Compound	Symmetry	Case	Theory	Result
MgYZn₂Pb	I4̄m2	-	PBEsol	lowest zone-center optical phonon frequency (negative if imaginary) 65.88 cm^-1
ordered GaP₀.₄Sb₀.₆	I4̄m2	in the unit cell of Al₅P₂Sb₃	PBEsol	lowest zone-center optical phonon frequency (negative if imaginary) 46.06 cm^-1
Zr₂SnSSe₅	P3m1	-	r2SCAN+D3(BJ)	lowest zone-center optical phonon frequency (negative if imaginary) 18.99 cm^-1
ordered Sn₀.₅Ge₀.₂₅Si₀.₂₅	P4̄m2	-	SOGGA	lowest zone-center optical phonon frequency (negative if imaginary) 54.47 cm^-1
VO	R-3m	-	PBEsol	lowest zone-center optical phonon frequency (negative if imaginary) 263.6 cm^-1
ZrHfNbN3	P3m1	-2.25% biaxial strain in the (0001) plane, other dimensions held	PET-OMat-S (machine-learned potential)	lowest zone-center optical phonon frequency (negative if imaginary) 125.1 cm^-1
CrNi₅	Cmmm	-	r2SCAN	lowest zone-center optical phonon frequency (negative if imaginary) 188.1 cm^-1
delafossite PdCoO₂	R3̄m	+1.5% [11̄00] uniaxial strain	HISS	lowest zone-center optical phonon frequency (negative if imaginary) 176.2 cm^-1
HgSbP	Cm	+1.6% uniaxial strain along [010], other dimensions held	r2SCAN+D3(BJ)	lowest zone-center optical phonon frequency (negative if imaginary) 24.95 cm^-1
La₆IrO₁₂	R3̄	-	MACE-MPA-0+D3(BJ) (machine-learned potential)	lowest zone-center optical phonon frequency (negative if imaginary) 85.21 cm^-1
YCuOSe	P4/nmm	under 5 GPa pressure	PET-OMat-S (machine-learned potential)	lowest zone-center optical phonon frequency (negative if imaginary) 70.77 cm^-1
bismuth orthoniobate (BiNbO₄)	I4₁/a	-	PBEsol	lowest zone-center optical phonon frequency (negative if imaginary) 70.86 cm^-1; average high-frequency dielectric constant 6.468; long-wavelength refractive index n∞ averaged over polarisation directions 2.543; birefringence (ne − no) -0.142
BiMoN₃	Cmcm	in the unit cell of YMoN₃	PBEsol	lowest zone-center optical phonon frequency (negative if imaginary) -86.35 cm^-1
Hf₃GeO₈	Immm	-	r2SCAN	lowest zone-center optical phonon frequency (negative if imaginary) 57.51 cm^-1; average high-frequency dielectric constant 4.386; long-wavelength refractive index n∞ averaged over polarisation directions 2.094
Mg₂Sc₂Ni	I4/mmm	+1% isotropic strain within the (001) plane	HSE06	lowest zone-center optical phonon frequency (negative if imaginary) 105.9 cm^-1
Cs₂AgAuTe₂	P6̄m2	-1% [0001] uniaxial strain	BEEF-vdW	lowest zone-center optical phonon frequency (negative if imaginary) 28.72 cm^-1
CrAu2Pd	P4/mmm	-	PBEsol	lowest zone-center optical phonon frequency (negative if imaginary) 101.3 cm^-1
Ni₄HgSb	C2/m	-	MACE-MPA-0 (machine-learned potential)	lowest zone-center optical phonon frequency (negative if imaginary) -35.65 cm^-1
GeSi₈C	R3m	under 8 GPa pressure	r2SCAN	lowest zone-center optical phonon frequency (negative if imaginary) 70.33 cm^-1
TaS₂F	Imma	-	PBEsol	lowest zone-center optical phonon frequency (negative if imaginary) -79.58 cm^-1
Ca3AlGa2Si2NbO14	C2	+1% uniaxial strain along [100], other dimensions held	PBEsol	lowest zone-center optical phonon frequency (negative if imaginary) 51.49 cm^-1; average high-frequency dielectric constant 3.558; long-wavelength refractive index n∞ averaged over polarisation directions 1.886
Hf₂CSi	Pmn2₁	-	PET-OMat-S (machine-learned potential)	lowest zone-center optical phonon frequency (negative if imaginary) 80.73 cm^-1
rhombohedral graphite (C)	R-3m	at 2 GPa	rev-vdW-DF2	lowest zone-center optical phonon frequency (negative if imaginary) 850.2 cm^-1
corundum-type diindium trisulfide	-	+1% equibiaxial strain in (101̄0), other strain components zero	HSE06	lowest zone-center optical phonon frequency (negative if imaginary) 62.35 cm^-1